| Formula | Symmetry | Theory | E_form [eV/atom] |
|---|---|---|---|
| Pd8Zn2Bi | C2/m | DFT-r2SCAN | -0.33 |
| C15H11N3O4S | P21 | r²SCAN+rVV10 | -0.11 |
| shortite Na2Ca2(CO3)3 | - | DFT-r2SCAN | -2.24 |
| CrFe4Ga | Imma | DFT-r2SCAN | 0.04 |
| VFeCoIr | Pmmm | DFT-r2SCAN | -0.25 |
| RbAcTe2O8 | C2/m | DFT-r2SCAN | -1.84 |
| BaIr2As2 | I4/mmm | DFT-r2SCAN | -0.75 |
| Sr2VF6 | P21/c | r²SCAN+U | -3.77 |
| NaMn3V4O12 | C2/m | r²SCAN+U | -2.33 |
| Ca3Au2 | R-3 | DFT-r2SCAN | -0.75 |
| K2Sr(SO4)2 | R-3m | DFT-r2SCAN | -2.23 |
| Rb4Y3PuO8 | R-3m | r²SCAN+U | -2.95 |